Q: What does r2SCAN+rVV10 give for a free-standing (112) film of 8 cation layers cut from tetragonal (P42/nmc) Hf0.5Zr0.5O2 (indexed on a 3.6 × 3.6 × 5.2 Å cell, Hf and Zr in alternate planes, with 1 × (O replaced by 2 F) on each face per 37 Å² cell) (remark: not checked against measurements; it may have no barrier to the lower form; only metastable)?
A: The average bond distance in metal layer 7 counting from the face with the higher vacuum energy is 2.114 angstrom and the average bond distance in metal layer 8 counting from the face with the higher vacuum energy is 2.071 angstrom.